Relaxed structures from a DFT study of Mg on Si's site at the C core of the basal 30° Shockley partial in SiC (P63mc)

They can include metastable forms and reference structures, such as a clean host or a free molecule. Learned potentials proposed many of the starting structures, and made any amorphous part.

The defect in the dipole's cell (C448MgSi447, charge -2), relaxed in r2SCAN:
896
Lattice="19.1785 -20.1684 -0.681 18.2296 20.1684 0.7312 0 0 12.3107" pbc="T T T"
Si 20.816 -2.2 0.135
C 15.401 -0.335 0.087
Si 11.854 0.266 0.055
C 17.265 -17.958 0.189
Si 20.834 -17.335 0.192
C 20.883 -15.443 0.247
C 20.896 -5.355 0.243
Si 19.104 -4.73 0.23
C 19.053 -2.836 0.16
C 24.431 -2.8 0.186
Si 15.489 -2.219 0.193
Si 26.207 -2.139 0.198
C 15.549 -15.436 0.284
Si 19.113 -14.811 0.258
C 19.138 -12.914 0.29
C 24.496 -12.926 0.312
Si 15.584 -12.289 0.324
Si 20.926 -12.293 0.291
C 15.591 -10.406 0.325
C 20.93 -10.399 0.302
Si 17.368 -9.773 0.302
Si 22.715 -9.765 0.324
C 17.361 -7.881 0.285
C 22.705 -7.861 0.318
Si 15.581 -7.261 0.299
Si 20.918 -7.246 0.284
C 15.562 -5.379 0.272
Si 13.78 -4.756 0.309
Si 24.472 -4.697 0.279
C 13.744 -2.871 0.272
Si 10.242 -2.313 0.331
C 13.804 -12.905 0.364
C 10.256 -10.394 0.427
C 26.284 -10.394 0.381
Si 12.035 -9.775 0.375
C 12.032 -7.896 0.355
Si 10.251 -7.284 0.416
Si 26.284 -7.213 0.392
C 10.247 -5.418 0.419
C 26.279 -5.298 0.359
Si 28.07 -9.77 0.453
C 28.065 -7.851 0.478
Si 8.476 -4.782 0.492
Si 29.894 -4.7 0.543
C 8.479 -2.911 0.528
C 31.672 -5.349 0.596
C 29.938 -2.801 0.603
Si 4.999 -2.221 0.645
Si 8.626 0.251 0.553
C 3.216 -2.848 0.661
Si 31.752 -2.193 0.689
C 5.068 -0.332 0.74
C 31.878 -0.297 0.835
Si 3.326 0.312 0.771
Si 35.419 0.32 0.835
C 8.714 2.046 0.816
Si 30.141 0.343 0.91
C 3.416 2.201 0.867
Si 7.041 2.767 0.908
C 30.201 2.241 1.025
Si 33.738 2.844 0.96
C 7.087 4.683 0.997
Si 5.313 5.331 0.965
Si 7.11 7.864 1.043
Si 28.479 2.97 1.142
Si 10.687 5.313 1.147
Si 32.016 5.373 1.069
C 10.703 7.245 1.105
C 28.49 4.826 1.163
Si 26.709 5.419 1.241
C 26.708 7.295 1.232
Si 12.472 7.859 1.205
Si 28.487 7.903 1.172
C 12.469 9.764 1.218
Si 24.925 10.398 1.227
C 24.927 12.276 1.222
Si 12.471 12.922 1.249
C 25 2.251 1.317
C 12.5 4.681 1.271
C 23.183 4.751 1.324
Si 16.073 5.345 1.335
Si 21.403 5.37 1.346
C 16.054 7.245 1.288
C 21.384 7.262 1.312
Si 17.825 7.873 1.308
Si 23.152 7.895 1.286
C 17.818 9.764 1.294
C 23.149 9.773 1.266
Si 14.248 10.391 1.264
Si 19.595 10.397 1.293
C 14.254 12.294 1.283
C 19.603 12.29 1.299
Si 17.827 12.913 1.308
Si 23.157 12.907 1.268
C 17.851 14.803 1.338
C 23.171 14.786 1.298
Si 16.08 15.437 1.337
Si 21.409 15.43 1.334
Si 25.073 0.351 1.438
C 14.38 2.188 1.413
C 19.713 2.214 1.431
Si 12.541 2.767 1.398
Si 17.921 2.834 1.431
Si 23.224 2.863 1.374
C 17.869 4.724 1.363
C 16.13 17.333 1.398
Si 17.921 17.963 1.414
C 23.343 -0.298 1.528
Si 19.807 0.319 1.537
C 17.998 19.858 1.492
C 18.062 -0.324 1.577
Si 14.45 0.301 1.599
C 19.924 -17.96 1.716
Si 18.165 -17.33 1.736
C 16.394 -2.849 1.733
C 21.73 -2.824 1.696
Si 18.148 -2.21 1.687
Si 23.5 -2.183 1.69
C 12.671 -0.371 1.684
C 18.211 -15.44 1.792
Si 16.446 -14.807 1.823
Si 21.796 -14.819 1.796
C 21.815 -12.917 1.828
Si 18.251 -12.292 1.834
C 18.258 -10.403 1.839
Si 20.039 -9.77 1.838
C 14.693 -7.883 1.847
C 20.029 -7.873 1.825
Si 18.247 -7.254 1.817
C 18.225 -5.367 1.781
C 23.58 -5.334 1.82
Si 16.439 -4.739 1.793
Si 21.781 -4.719 1.776
C 27.206 -2.72 1.817
Si 12.825 -2.235 1.802
C 16.468 -12.914 1.854
Si 12.923 -12.276 1.913
Si 23.608 -12.299 1.85
C 12.926 -10.4 1.906
C 23.608 -10.396 1.869
Si 14.701 -9.772 1.866
Si 25.394 -9.76 1.914
C 25.386 -7.845 1.921
Si 12.911 -7.265 1.882
Si 23.597 -7.232 1.862
C 12.892 -5.383 1.865
Si 11.11 -4.753 1.941
Si 27.19 -4.655 1.904
C 11.063 -2.836 1.946
Si 9.363 -9.775 1.974
C 9.361 -7.902 1.961
Si 7.588 -7.276 2.02
Si 28.964 -7.225 2.035
C 7.596 -5.405 2.042
C 28.974 -5.315 2.051
Si 5.838 -4.75 2.102
Si 7.664 -2.249 2.115
Si 29.051 -2.161 2.144
Si 32.58 -4.723 2.159
C 5.872 -2.862 2.159
C 32.63 -2.825 2.227
Si 2.348 -2.209 2.212
C 7.818 -0.373 2.19
Si 34.43 -2.202 2.264
C 2.414 -0.316 2.288
Si 0.666 0.318 2.312
Si 6.033 0.291 2.272
Si 27.634 0.549 2.348
C 34.517 -0.307 2.363
Si 32.761 0.328 2.4
C 6.118 2.172 2.438
Si 4.352 2.815 2.426
C 29.273 -0.294 2.454
C 32.842 2.218 2.494
Mg 9.815 2.7 2.543
C 4.391 4.712 2.486
Si 31.091 2.86 2.565
C 31.123 4.749 2.614
C 9.793 4.837 2.642
Si 8.026 5.32 2.566
C 7.986 7.251 2.584
C 27.62 2.368 2.705
Si 29.369 5.417 2.694
C 29.375 7.293 2.703
Si 9.793 7.833 2.654
C 9.786 9.759 2.681
Si 11.567 10.391 2.748
Si 25.852 2.916 2.826
C 25.827 4.789 2.799
Si 13.387 5.325 2.81
Si 24.053 5.395 2.847
C 13.375 7.237 2.765
C 24.043 7.279 2.822
Si 15.149 7.863 2.815
Si 20.491 7.882 2.848
Si 25.816 7.902 2.777
C 15.146 9.761 2.809
C 20.486 9.768 2.83
C 25.815 9.774 2.758
Si 16.924 10.392 2.83
Si 22.26 10.4 2.809
C 11.569 12.305 2.773
C 16.932 12.291 2.842
C 22.266 12.286 2.81
Si 15.152 12.915 2.831
Si 20.494 12.913 2.838
C 11.829 2.077 2.949
C 22.36 2.228 2.932
C 15.195 4.712 2.875
C 20.529 4.734 2.897
Si 18.744 5.358 2.895
C 18.722 7.253 2.854
C 15.177 14.809 2.861
C 20.514 14.798 2.868
Si 18.748 15.435 2.886
C 18.792 17.328 2.942
C 26.055 -0.248 2.991
Si 22.446 0.334 3.048
C 17.052 2.204 2.981
Si 15.245 2.818 2.961
Si 20.578 2.845 2.956
C 15.407 -0.335 3.135
C 20.701 -0.313 3.095
Si 17.149 0.31 3.092
C 19.05 -2.835 3.241
Si 20.813 -2.2 3.215
C 17.265 -17.958 3.266
Si 20.835 -17.335 3.267
C 20.883 -15.443 3.324
Si 19.114 -14.811 3.335
C 15.563 -5.379 3.346
C 20.895 -5.355 3.322
Si 19.103 -4.729 3.309
C 13.743 -2.872 3.33
C 24.448 -2.787 3.263
Si 15.487 -2.219 3.259
Si 26.235 -2.119 3.281
Si 11.833 0.275 3.304
C 15.55 -15.435 3.361
C 13.804 -12.905 3.441
C 19.138 -12.915 3.368
C 24.494 -12.923 3.393
Si 15.584 -12.289 3.4
Si 20.926 -12.293 3.368
C 15.591 -10.406 3.399
C 20.93 -10.399 3.38
Si 17.368 -9.773 3.379
Si 22.715 -9.766 3.402
C 12.032 -7.896 3.433
C 17.361 -7.881 3.361
C 22.704 -7.863 3.396
Si 15.581 -7.261 3.376
Si 20.918 -7.246 3.363
C 26.281 -5.298 3.435
Si 13.781 -4.757 3.382
Si 24.478 -4.691 3.356
C 10.256 -10.392 3.505
C 26.284 -10.394 3.466
Si 12.035 -9.775 3.451
Si 28.071 -9.769 3.528
Si 10.251 -7.286 3.484
Si 26.284 -7.213 3.47
C 10.247 -5.42 3.489
C 28.066 -7.851 3.555
Si 8.476 -4.787 3.581
Si 29.893 -4.701 3.626
C 8.474 -2.922 3.642
Si 10.228 -2.3 3.596
C 31.671 -5.349 3.675
C 3.216 -2.848 3.733
C 29.934 -2.803 3.693
Si 5 -2.22 3.715
Si 31.747 -2.188 3.773
C 5.075 -0.331 3.786
Si 3.33 0.312 3.829
C 31.858 -0.294 3.931
Si 8.596 0.296 3.853
Si 35.421 0.32 3.913
C 3.418 2.2 3.942
Si 30.101 0.351 4.005
Si 7.065 2.788 4.033
Si 33.738 2.845 4.037
Si 5.31 5.335 4.041
C 30.203 2.239 4.109
C 7.08 4.698 4.075
Si 32.017 5.373 4.146
Si 7.109 7.864 4.116
C 10.225 -0.5 4.155
C 8.742 2.091 4.21
Si 28.474 2.926 4.229
C 28.485 4.801 4.245
Si 10.688 5.312 4.182
C 10.703 7.243 4.22
C 12.51 4.697 4.343
Si 26.711 5.414 4.319
C 26.709 7.292 4.31
Si 12.472 7.858 4.291
Si 28.486 7.906 4.25
C 12.47 9.764 4.297
C 23.149 9.773 4.343
Si 14.248 10.391 4.341
Si 24.925 10.399 4.304
C 24.928 12.277 4.298
Si 12.471 12.922 4.326
Si 23.157 12.907 4.343
C 24.999 2.26 4.391
Si 12.573 2.787 4.436
Si 23.225 2.864 4.449
C 17.868 4.724 4.442
C 23.183 4.752 4.401
Si 16.073 5.345 4.413
Si 21.403 5.371 4.423
C 16.053 7.245 4.366
C 21.384 7.263 4.389
Si 17.825 7.873 4.385
Si 23.152 7.895 4.363
C 17.818 9.764 4.372
Si 19.595 10.397 4.371
C 14.254 12.295 4.36
C 19.603 12.29 4.377
Si 17.827 12.914 4.386
C 17.851 14.803 4.416
C 23.171 14.786 4.37
Si 16.081 15.437 4.415
Si 21.41 15.431 4.409
Si 25.112 0.368 4.499
C 14.408 2.195 4.53
C 19.711 2.214 4.511
Si 17.919 2.833 4.512
C 16.13 17.333 4.475
Si 17.922 17.963 4.492
C 23.364 -0.29 4.589
Si 19.797 0.319 4.617
C 17.998 19.857 4.57
C 18.045 -0.322 4.66
Si 14.543 0.302 4.673
C 19.926 -17.961 4.793
Si 18.165 -17.331 4.814
C 16.383 -2.845 4.812
C 21.734 -2.821 4.771
Si 18.141 -2.209 4.766
Si 23.504 -2.175 4.763
C 12.864 -0.386 4.764
C 18.211 -15.441 4.869
Si 16.445 -14.807 4.901
Si 21.791 -14.815 4.874
C 16.468 -12.913 4.932
C 21.813 -12.914 4.906
Si 18.251 -12.292 4.911
Si 23.607 -12.298 4.928
C 18.257 -10.403 4.917
C 23.608 -10.396 4.948
Si 14.706 -9.778 4.944
Si 20.038 -9.77 4.916
C 14.704 -7.896 4.924
C 20.028 -7.873 4.903
Si 18.245 -7.253 4.894
Si 23.597 -7.232 4.938
C 12.927 -5.422 4.944
C 18.221 -5.366 4.859
C 23.581 -5.334 4.894
Si 16.434 -4.737 4.871
Si 21.783 -4.717 4.853
C 27.197 -2.731 4.898
Si 12.877 -2.26 4.884
Si 12.923 -12.275 4.99
C 12.927 -10.399 4.983
Si 25.394 -9.759 4.993
C 9.364 -7.895 5.039
C 25.386 -7.844 4.999
Si 12.929 -7.285 4.96
Si 11.152 -4.834 5.015
Si 27.188 -4.659 4.982
C 11.169 -3.01 5.017
Si 9.364 -9.772 5.052
Si 7.587 -7.278 5.099
Si 28.963 -7.226 5.113
C 7.588 -5.411 5.122
C 28.972 -5.32 5.13
Si 5.826 -4.759 5.179
Si 32.582 -4.724 5.236
C 5.836 -2.881 5.238
Si 7.598 -2.255 5.196
Si 29.021 -2.149 5.223
C 32.635 -2.828 5.302
Si 2.354 -2.209 5.289
Si 34.432 -2.202 5.341
C 7.603 -0.389 5.294
C 2.431 -0.316 5.364
C 34.523 -0.307 5.437
Si 0.673 0.316 5.389
Si 5.931 0.303 5.362
C 29.16 -0.263 5.515
Si 32.772 0.33 5.469
C 6.071 2.187 5.526
Si 4.327 2.826 5.509
C 32.845 2.22 5.571
Si 9.773 2.724 5.647
Si 31.095 2.862 5.639
C 4.382 4.72 5.564
Si 8.009 5.304 5.627
C 9.798 4.657 5.701
C 31.125 4.75 5.691
C 8.009 7.228 5.661
Si 9.797 7.854 5.733
C 27.591 2.371 5.779
Si 29.371 5.42 5.763
C 13.379 7.234 5.847
C 29.376 7.295 5.777
C 9.785 9.766 5.762
C 25.816 9.776 5.835
Si 11.568 10.393 5.825
C 10.244 -0.516 5.896
Si 25.837 2.927 5.901
C 25.822 4.796 5.878
Si 13.389 5.324 5.883
Si 24.05 5.399 5.924
C 18.722 7.254 5.931
C 24.042 7.282 5.9
Si 15.152 7.863 5.894
Si 20.492 7.882 5.926
Si 25.817 7.903 5.854
C 15.145 9.76 5.887
C 20.486 9.768 5.908
Si 16.924 10.392 5.908
Si 22.261 10.401 5.887
C 11.569 12.304 5.852
C 16.932 12.29 5.92
C 22.267 12.288 5.887
Si 15.152 12.914 5.909
Si 20.495 12.914 5.915
C 15.178 14.807 5.939
C 20.516 14.799 5.945
C 25.948 -0.285 6.048
C 11.647 2.151 5.963
C 22.364 2.228 6.01
Si 15.256 2.824 6.048
Si 20.581 2.845 6.034
C 15.197 4.717 5.96
C 20.531 4.734 5.974
Si 18.745 5.358 5.972
Si 18.749 15.435 5.964
C 18.795 17.329 6.02
Si 22.458 0.334 6.116
Si 27.589 0.553 6.142
C 17.058 2.206 6.072
C 20.71 -0.313 6.169
Si 11.869 0.269 6.197
Si 17.149 0.312 6.194
C 17.263 -17.958 6.343
Si 20.828 -17.335 6.348
C 19.053 -2.835 6.316
C 24.431 -2.8 6.341
Si 20.816 -2.2 6.29
C 15.406 -0.333 6.252
C 15.549 -15.436 6.439
C 20.881 -15.443 6.402
Si 19.112 -14.811 6.414
C 19.137 -12.914 6.445
Si 20.925 -12.293 6.446
C 17.361 -7.881 6.44
Si 20.918 -7.246 6.44
C 15.563 -5.379 6.427
C 20.896 -5.354 6.398
Si 19.104 -4.729 6.385
Si 24.472 -4.697 6.434
C 13.745 -2.87 6.434
Si 15.491 -2.218 6.352
Si 26.207 -2.138 6.353
C 13.803 -12.905 6.519
C 24.5 -12.927 6.469
Si 15.583 -12.289 6.479
C 15.591 -10.406 6.48
C 20.93 -10.399 6.458
C 26.286 -10.401 6.541
Si 12.036 -9.775 6.53
Si 17.368 -9.773 6.457
Si 22.714 -9.765 6.479
C 12.032 -7.896 6.511
C 22.704 -7.861 6.473
Si 15.581 -7.261 6.454
Si 26.283 -7.212 6.549
C 26.279 -5.298 6.515
Si 13.781 -4.756 6.467
Si 10.247 -2.312 6.487
C 10.256 -10.394 6.582
Si 28.069 -9.768 6.608
C 28.064 -7.851 6.634
Si 10.252 -7.286 6.571
C 10.249 -5.419 6.574
Si 8.478 -4.786 6.647
Si 29.894 -4.699 6.699
C 8.486 -2.917 6.686
Si 8.662 0.261 6.726
C 31.672 -5.349 6.752
C 3.215 -2.849 6.817
C 29.939 -2.801 6.759
Si 4.997 -2.222 6.799
Si 31.752 -2.193 6.844
C 5.063 -0.333 6.897
Si 3.321 0.311 6.927
C 31.878 -0.297 6.99
Si 35.418 0.32 6.99
C 3.407 2.2 7.026
Si 30.141 0.343 7.065
C 8.856 2.121 7.15
Si 7.053 2.78 7.081
Si 33.737 2.844 7.114
C 7.088 4.684 7.148
Si 5.306 5.331 7.116
C 30.201 2.241 7.18
Si 32.016 5.373 7.224
Si 7.115 7.856 7.193
Si 28.479 2.97 7.297
C 28.49 4.826 7.319
Si 10.692 5.289 7.27
C 10.691 7.214 7.283
Si 28.487 7.903 7.328
C 12.499 4.684 7.42
Si 26.709 5.419 7.397
C 16.056 7.248 7.445
C 26.708 7.295 7.387
Si 12.471 7.849 7.365
Si 23.153 7.895 7.441
C 12.464 9.756 7.374
C 17.819 9.765 7.45
C 23.149 9.773 7.421
Si 14.246 10.387 7.419
Si 19.595 10.397 7.448
Si 24.925 10.397 7.382
C 14.252 12.292 7.438
C 24.927 12.276 7.376
Si 12.471 12.922 7.404
Si 23.157 12.906 7.423
C 25 2.251 7.472
Si 12.52 2.781 7.511
Si 23.225 2.863 7.529
C 17.87 4.726 7.521
C 23.184 4.751 7.479
Si 16.076 5.349 7.491
Si 21.404 5.371 7.501
C 21.385 7.263 7.467
Si 17.827 7.874 7.464
C 19.603 12.29 7.454
Si 17.826 12.913 7.463
C 17.851 14.803 7.493
C 23.171 14.785 7.453
Si 16.08 15.437 7.493
Si 21.409 15.43 7.489
Si 25.073 0.351 7.594
C 14.35 2.189 7.588
C 19.716 2.214 7.59
Si 17.926 2.836 7.592
C 16.129 17.333 7.553
Si 17.92 17.963 7.569
C 17.996 19.857 7.646
C 18.065 -0.324 7.736
C 23.344 -0.299 7.684
Si 19.809 0.319 7.695
Si 18.15 -2.211 7.844
Si 23.5 -2.183 7.846
Si 14.451 0.299 7.76
C 19.917 -17.96 7.87
Si 18.161 -17.33 7.891
C 18.21 -15.44 7.947
C 18.225 -5.367 7.936
Si 16.44 -4.739 7.949
Si 21.781 -4.719 7.931
C 16.396 -2.849 7.89
C 21.73 -2.824 7.852
C 12.666 -0.354 7.852
Si 16.444 -14.806 7.978
Si 21.793 -14.819 7.95
C 16.468 -12.914 8.009
C 21.816 -12.917 7.983
Si 18.25 -12.291 7.989
Si 23.609 -12.298 8.005
C 18.258 -10.403 7.995
C 23.607 -10.397 8.024
Si 14.701 -9.772 8.022
Si 20.038 -9.77 7.993
C 14.693 -7.883 8.002
C 20.029 -7.873 7.98
Si 12.911 -7.266 8.038
Si 18.247 -7.254 7.972
Si 23.597 -7.232 8.017
C 12.893 -5.384 8.022
C 23.581 -5.335 7.975
C 27.206 -2.72 7.972
Si 12.827 -2.231 7.962
Si 12.923 -12.276 8.069
C 12.926 -10.401 8.061
Si 9.363 -9.776 8.129
Si 25.394 -9.763 8.07
C 9.361 -7.903 8.115
C 25.385 -7.847 8.076
Si 11.112 -4.756 8.095
Si 27.19 -4.655 8.059
C 11.067 -2.837 8.102
Si 7.588 -7.278 8.175
Si 28.964 -7.224 8.19
C 7.595 -5.408 8.196
C 28.975 -5.315 8.207
Si 5.837 -4.751 8.256
Si 32.58 -4.723 8.315
C 5.872 -2.862 8.312
Si 7.664 -2.257 8.262
Si 29.051 -2.16 8.299
C 7.82 -0.371 8.334
C 32.63 -2.825 8.382
Si 2.345 -2.21 8.366
Si 34.43 -2.202 8.42
C 2.408 -0.317 8.442
Si 6.022 0.285 8.422
C 34.517 -0.307 8.518
Si 0.661 0.318 8.466
Si 27.635 0.549 8.503
C 29.273 -0.293 8.609
Si 32.761 0.328 8.556
C 6.114 2.171 8.587
C 32.842 2.219 8.649
Si 4.339 2.815 8.577
C 4.389 4.711 8.64
Si 31.091 2.86 8.721
Si 8.001 5.301 8.713
C 8.007 7.221 8.74
Si 9.773 2.722 8.756
C 9.792 4.646 8.781
C 31.123 4.749 8.769
Si 29.369 5.417 8.85
Si 9.793 7.843 8.809
C 9.785 9.757 8.837
C 27.62 2.368 8.861
C 13.377 7.231 8.921
C 29.375 7.293 8.859
Si 25.817 7.902 8.933
C 25.815 9.774 8.913
Si 11.567 10.389 8.903
C 11.568 12.302 8.929
Si 25.852 2.916 8.981
C 15.193 4.713 9.03
C 25.828 4.789 8.954
Si 13.389 5.323 8.962
Si 24.054 5.395 9.002
C 18.724 7.255 9.009
C 24.043 7.279 8.977
Si 15.152 7.863 8.971
Si 20.493 7.883 9.004
C 15.144 9.759 8.965
C 20.486 9.768 8.986
Si 16.923 10.392 8.986
Si 22.261 10.4 8.965
C 16.931 12.29 8.998
C 22.266 12.286 8.965
Si 15.151 12.913 8.986
Si 20.494 12.913 8.993
C 15.177 14.807 9.017
C 20.514 14.798 9.023
Si 18.748 15.434 9.041
C 26.055 -0.248 9.147
C 11.61 2.136 9.06
C 17.044 2.205 9.137
C 22.362 2.228 9.088
Si 15.236 2.821 9.114
Si 20.582 2.846 9.112
C 20.531 4.735 9.053
Si 18.746 5.36 9.051
C 18.79 17.327 9.097
Si 17.149 0.31 9.249
Si 22.447 0.334 9.204
C 15.406 -0.336 9.292
C 20.704 -0.313 9.251
C 17.263 -17.958 9.422
Si 20.827 -17.335 9.419
C 19.052 -2.836 9.396
C 24.448 -2.787 9.418
Si 15.489 -2.222 9.415
Si 20.814 -2.201 9.37
Si 26.235 -2.119 9.437
C 15.549 -15.435 9.517
C 20.881 -15.443 9.479
Si 19.112 -14.811 9.49
C 19.137 -12.914 9.522
C 24.497 -12.925 9.546
Si 20.925 -12.293 9.523
C 20.93 -10.399 9.535
Si 17.368 -9.773 9.534
C 17.361 -7.881 9.516
Si 15.581 -7.261 9.531
Si 20.917 -7.246 9.518
C 15.562 -5.379 9.502
C 20.895 -5.355 9.477
Si 13.78 -4.757 9.539
Si 19.103 -4.73 9.464
Si 24.478 -4.691 9.511
C 13.743 -2.87 9.488
Si 11.789 0.258 9.452
C 13.804 -12.905 9.596
Si 15.584 -12.289 9.556
C 15.591 -10.406 9.555
C 26.285 -10.402 9.617
Si 12.035 -9.776 9.606
Si 22.714 -9.766 9.557
C 12.032 -7.897 9.588
C 22.704 -7.863 9.551
Si 10.251 -7.287 9.639
Si 26.284 -7.212 9.624
C 10.247 -5.422 9.644
C 26.281 -5.297 9.59
C 10.255 -10.393 9.66
Si 28.069 -9.768 9.684
C 28.064 -7.851 9.709
Si 8.475 -4.793 9.734
Si 10.226 -2.316 9.748
C 31.671 -5.349 9.83
Si 29.893 -4.701 9.781
C 8.472 -2.927 9.791
C 29.935 -2.803 9.849
C 3.214 -2.849 9.887
Si 4.996 -2.222 9.867
Si 31.747 -2.188 9.929
C 5.067 -0.333 9.933
Si 3.321 0.311 9.98
Si 8.585 0.262 9.979
C 31.858 -0.294 10.087
Si 35.42 0.32 10.068
C 3.406 2.2 10.09
Si 30.101 0.351 10.16
C 8.804 2.135 10.197
Si 7.029 2.794 10.168
Si 33.737 2.845 10.192
C 7.079 4.693 10.229
Si 5.301 5.336 10.197
C 10.213 -0.51 10.307
C 30.203 2.239 10.264
Si 32.017 5.373 10.301
Si 7.114 7.855 10.276
Si 28.474 2.926 10.384
C 28.485 4.801 10.4
Si 10.691 5.288 10.361
C 10.69 7.212 10.355
Si 12.471 7.846 10.444
Si 28.486 7.905 10.406
C 25 2.26 10.547
C 12.502 4.687 10.495
Si 26.711 5.414 10.475
C 16.055 7.245 10.521
C 21.385 7.263 10.545
C 26.709 7.292 10.465
Si 17.826 7.873 10.541
Si 23.153 7.895 10.518
C 12.464 9.754 10.452
C 17.818 9.764 10.527
C 23.149 9.773 10.499
Si 14.246 10.387 10.497
Si 19.595 10.397 10.526
Si 24.925 10.398 10.46
C 14.252 12.291 10.516
C 19.602 12.29 10.532
C 24.928 12.277 10.453
Si 12.47 12.921 10.482
Si 17.826 12.913 10.541
Si 23.157 12.907 10.498
C 23.171 14.786 10.525
Si 12.524 2.792 10.602
Si 23.226 2.864 10.605
C 17.868 4.724 10.596
C 23.184 4.752 10.557
Si 16.073 5.346 10.568
Si 21.405 5.372 10.578
C 17.851 14.803 10.571
Si 16.08 15.437 10.571
Si 21.409 15.43 10.564
C 16.13 17.332 10.631
Si 17.921 17.963 10.647
C 23.365 -0.29 10.744
Si 25.113 0.368 10.654
C 14.36 2.19 10.658
C 19.712 2.213 10.664
Si 17.921 2.833 10.664
C 17.997 19.857 10.726
C 18.046 -0.323 10.813
Si 14.532 0.298 10.824
Si 19.798 0.318 10.772
C 19.926 -17.961 10.949
C 21.735 -2.821 10.927
Si 18.142 -2.21 10.921
Si 23.505 -2.175 10.918
C 12.843 -0.368 10.91
Si 18.165 -17.331 10.97
C 18.211 -15.441 11.025
Si 21.79 -14.814 11.029
Si 18.245 -7.254 11.05
C 18.222 -5.366 11.014
C 23.582 -5.334 11.05
Si 16.435 -4.738 11.026
Si 21.783 -4.718 11.008
C 16.385 -2.846 10.967
Si 12.87 -2.258 11.037
Si 16.445 -14.807 11.056
C 16.468 -12.913 11.087
C 21.813 -12.914 11.06
Si 12.923 -12.275 11.146
Si 18.251 -12.292 11.067
Si 23.607 -12.298 11.085
C 12.927 -10.399 11.139
C 18.257 -10.403 11.072
C 23.608 -10.396 11.102
Si 14.706 -9.778 11.099
Si 20.038 -9.77 11.071
Si 25.394 -9.76 11.146
C 14.704 -7.896 11.079
C 20.028 -7.873 11.058
Si 12.928 -7.287 11.115
Si 23.597 -7.232 11.093
C 12.926 -5.423 11.098
Si 27.188 -4.659 11.138
C 27.197 -2.731 11.053
Si 9.364 -9.772 11.208
C 9.364 -7.895 11.194
C 25.386 -7.844 11.152
Si 11.151 -4.837 11.171
C 11.165 -3.012 11.171
Si 7.587 -7.278 11.254
Si 28.963 -7.227 11.268
C 7.587 -5.41 11.277
C 28.972 -5.32 11.285
Si 5.825 -4.759 11.335
Si 7.594 -2.258 11.339
Si 32.582 -4.724 11.391
C 5.834 -2.881 11.391
Si 2.354 -2.209 11.444
Si 29.021 -2.149 11.378
C 7.593 -0.388 11.415
C 32.635 -2.828 11.457
Si 34.432 -2.202 11.496
C 2.431 -0.316 11.519
Si 0.673 0.316 11.545
Si 5.92 0.302 11.507
C 34.524 -0.307 11.593
Si 32.772 0.33 11.625
Si 4.318 2.828 11.649
C 29.16 -0.263 11.67
C 6.058 2.186 11.65
C 32.845 2.22 11.727
C 4.381 4.72 11.718
Si 9.755 2.719 11.831
Si 31.095 2.862 11.795
C 31.125 4.75 11.846
Si 8.003 5.302 11.8
C 8.008 7.226 11.82
C 27.591 2.371 11.934
C 9.792 4.65 11.864
Si 29.371 5.42 11.919
C 29.376 7.295 11.933
Si 9.796 7.853 11.886
C 9.784 9.765 11.91
C 10.23 -0.521 12.044
C 25.822 4.796 12.034
C 13.378 7.228 11.998
Si 15.151 7.86 12.048
Si 25.817 7.903 12.01
C 15.144 9.759 12.042
C 25.815 9.776 11.991
Si 11.567 10.392 11.981
Si 22.261 10.401 12.042
C 11.568 12.303 12.006
C 22.267 12.288 12.043
C 11.629 2.151 12.134
Si 25.837 2.927 12.056
C 15.194 4.712 12.108
C 20.531 4.734 12.129
Si 13.386 5.317 12.051
Si 18.745 5.358 12.127
Si 24.051 5.399 12.08
C 18.723 7.254 12.086
C 24.042 7.282 12.055
Si 20.492 7.882 12.081
C 20.486 9.768 12.063
Si 16.923 10.391 12.063
C 16.931 12.29 12.075
Si 15.152 12.914 12.064
Si 20.495 12.914 12.071
C 15.178 14.807 12.094
C 20.516 14.799 12.101
Si 18.749 15.435 12.119
C 25.948 -0.285 12.203
C 17.051 2.204 12.211
C 22.364 2.228 12.165
Si 15.247 2.82 12.189
Si 20.581 2.845 12.188
C 18.795 17.329 12.175
C 20.71 -0.313 12.323
Si 17.146 0.31 12.343
Si 22.458 0.334 12.271
Si 27.589 0.553 12.297
